[RPBE//rev-vdW-DF2] reaction ScCp3(g) + 1/2 Si2H6(g) → ScSi(s) + 3 CpH(g) (remark: this method missed its lab check, putting depositions too far uphill): electronic reaction energy = 0.75 eV, reaction free energy with each gas at 1 bar (200 °C) = -0.31 eV, reaction free energy with each gas at 1 bar (300 °C) = -0.54 eV, reaction free energy with each gas at 1 bar (400 °C) = -0.77 eV
[RPBE//rev-vdW-DF2] reaction Rh(hfac)(CO)2(g) + 3/4 Al(CH3)3(g) → Rh(s) + 3/4 Al(hfac)(CH3)2(g) + 1/2 CF3CHO(g) + 1/2 C2H4(g) + 2 CO(g), hfac: hexafluoroacetylacetonate (remark: this method missed its lab check, putting depositions too far uphill): electronic reaction energy = 0.48 eV, reaction free energy with each gas at 1 bar (200 °C) = -0.99 eV, reaction free energy with each gas at 1 bar (300 °C) = -1.27 eV, reaction free energy with each gas at 1 bar (400 °C) = -1.55 eV
[r2SCAN+rVV10//rev-vdW-DF2] reaction MoO2Cl2(g) + 10 SiH2Cl2(g) → MoSi2(s) + 5 SiHCl3(g) + SiCl2(g) + 2 SiO(g) + 5 H2(g) + 5 HCl(g) (remark: this method missed its lab check, putting depositions too far uphill): electronic reaction energy = 6.02 eV, reaction free energy with each gas at 1 bar (200 °C) = 1.87 eV, reaction free energy with each gas at 1 bar (300 °C) = 1.09 eV, reaction free energy with each gas at 1 bar (400 °C) = 0.30 eV
[optB88-vdW//rev-vdW-DF2] reaction 3 Ni(tmeda)Cl2(g) + 1/2 [AlCl3]2(g) + 9/2 H2(g) → Ni3Al(s) + 3 tmeda(g) + 9 HCl(g), tmeda: tetramethylethylenediamine (remark: this method missed its lab check, putting depositions too far uphill): electronic reaction energy = 4.68 eV, reaction free energy with each gas at 1 bar (200 °C) = 0.99 eV, reaction free energy with each gas at 1 bar (300 °C) = 0.28 eV, reaction free energy with each gas at 1 bar (400 °C) = -0.42 eV
[optB88-vdW//rev-vdW-DF2] reaction 1/2 [Cu(iPr-amd)]2(g) → Cu(s) + 1/2 HiPr-amd(g) + 1/2 CH3CH(CH3)NC(CH3)NC(CH3)CH3(g), HiPr-amd: N,N'-diisopropylacetamidine, iPr-amd: N,N'-diisopropylacetamidinate (remark: this method missed its lab check, putting depositions too far uphill): electronic reaction energy = -0.02 eV, reaction free energy with each gas at 1 bar (200 °C) = -0.59 eV, reaction free energy with each gas at 1 bar (300 °C) = -0.70 eV, reaction free energy with each gas at 1 bar (400 °C) = -0.81 eV
[r2SCAN+rVV10//rev-vdW-DF2] the reaction Ir(hfac)(CO)2(g) + 5/2 H2(g) → Ir(s) + 2 CF3CHO(g) + 2 CO(g) + CH4(g), hfac: hexafluoroacetylacetonate (remark: this method missed its lab check, putting depositions too far uphill): electronic reaction energy = 0.97 eV, reaction free energy with each gas at 1 bar (200 °C) = -0.47 eV, reaction free energy with each gas at 1 bar (300 °C) = -0.80 eV, reaction free energy with each gas at 1 bar (400 °C) = -1.12 eV
[rev-vdW-DF2] the reaction 13/4 W(s) + Al(CH3)3(g) → 1/4 WAl4(s) + 3 WC(s) + 9/2 H2(g) (remark: this method missed its lab check, putting depositions too far uphill): electronic reaction energy = -0.54 eV, reaction free energy with each gas at 1 bar (200 °C) = -2.71 eV, reaction free energy with each gas at 1 bar (300 °C) = -3.00 eV, reaction free energy with each gas at 1 bar (400 °C) = -3.29 eV
[r2SCAN+rVV10//rev-vdW-DF2] reaction Ru(cod)(CO)3(g) + 9/16 chd(g) → Ru(s) + 0.9062 cod(g) + 15/16 C6H6(g) + 3/2 CO2(g), chd: 1,3-cyclohexadiene, cod: 1,5-cyclooctadiene (remark: this method missed its lab check, putting depositions too far uphill): electronic reaction energy = -1.17 eV, reaction free energy with each gas at 1 bar (200 °C) = -2.26 eV, reaction free energy with each gas at 1 bar (300 °C) = -2.48 eV, reaction free energy with each gas at 1 bar (400 °C) = -2.70 eV
[optB88-vdW//rev-vdW-DF2] formation of Ti₅Si₃(s) + 10 SiCl₂(g) + 13 H₂(g) + 13 CH₄(g) from 5 TiCl₄(g) + 13 SiH₃CH₃(g) (remark: this method missed its lab check, putting depositions too far uphill): electronic reaction energy = 13.37 eV, reaction free energy with each gas at 1 bar (200 °C) = 2.83 eV, reaction free energy with each gas at 1 bar (300 °C) = 0.71 eV, reaction free energy with each gas at 1 bar (400 °C) = -1.42 eV
[RPBE//rev-vdW-DF2] the reaction 2 Ni(CH2CHCH2)2(g) + 3 SiH2Cl2(g) → Ni2Si(s) + 2 SiHCl3(g) + 4 CH3CHCH2(g) (remark: this method missed its lab check, putting depositions too far uphill): electronic reaction energy = -4.93 eV, reaction free energy with each gas at 1 bar (200 °C) = -5.50 eV, reaction free energy with each gas at 1 bar (300 °C) = -5.68 eV, reaction free energy with each gas at 1 bar (400 °C) = -5.85 eV
[r2SCAN+rVV10//rev-vdW-DF2] reaction 4 Ti(CH3)Cl3(g) → Ti(s) + 3 TiCl4(g) + 4 CH3(g) (remark: this method missed its lab check, putting depositions too far uphill): electronic reaction energy = 6.87 eV, reaction free energy with each gas at 1 bar (200 °C) = 4.80 eV, reaction free energy with each gas at 1 bar (300 °C) = 4.43 eV, reaction free energy with each gas at 1 bar (400 °C) = 4.06 eV
[RPBE//rev-vdW-DF2] reaction 1/2 Pt(s) + PtF6(g) → 3/2 PtF4(s) (remark: this method missed its lab check, putting depositions too far uphill): electronic reaction energy = -0.98 eV, reaction free energy with each gas at 1 bar (200 °C) = 0.13 eV, reaction free energy with each gas at 1 bar (300 °C) = 0.35 eV, reaction free energy with each gas at 1 bar (400 °C) = 0.56 eV
[rev-vdW-DF2] the reaction Ni(iPr-dad)2(g) + 2 H2(g) + 2 SiH4(g) → NiSi2(s) + 8 C2H4(g) + 4 NH3(g), iPr-dad: 1,4-diisopropyl-1,4-diazabutadiene (remark: this method missed its lab check, putting depositions too far uphill): electronic reaction energy = 1.65 eV, reaction free energy with each gas at 1 bar (200 °C) = -3.91 eV, reaction free energy with each gas at 1 bar (300 °C) = -5.13 eV, reaction free energy with each gas at 1 bar (400 °C) = -6.32 eV
[optB88-vdW//rev-vdW-DF2] formation of Mo₅Si₃(s) + 3 SiCl₂(g) + 30 CO(g) + 9 H₂(g) from 5 Mo(CO)₆(g) + 6 SiH₃Cl(g) (remark: this method missed its lab check, putting depositions too far uphill): electronic reaction energy = 26.28 eV, reaction free energy with each gas at 1 bar (200 °C) = 3.86 eV, reaction free energy with each gas at 1 bar (300 °C) = -0.38 eV, reaction free energy with each gas at 1 bar (400 °C) = -4.58 eV
[rev-vdW-DF2] reaction 9 Ni2Al3(s) + Ni(PF3)4(g) → 4 AlF3(s) + 19 NiAl(s) + 4 AlP(s) (remark: this method missed its lab check, putting depositions too far uphill): electronic reaction energy = -21.88 eV, reaction free energy with each gas at 1 bar (200 °C) = -20.61 eV, reaction free energy with each gas at 1 bar (300 °C) = -20.35 eV, reaction free energy with each gas at 1 bar (400 °C) = -20.09 eV
[rev-vdW-DF2] reaction Co(iPr-amd)2(g) + CH3CH2OH(g) → Co(s) + 2 HiPr-amd(g) + CH3CHO(g), HiPr-amd: N,N'-diisopropylacetamidine, iPr-amd: N,N'-diisopropylacetamidinate (remark: this method missed its lab check, putting depositions too far uphill): electronic reaction energy = -0.99 eV, reaction free energy with each gas at 1 bar (200 °C) = -2.05 eV, reaction free energy with each gas at 1 bar (300 °C) = -2.25 eV, reaction free energy with each gas at 1 bar (400 °C) = -2.45 eV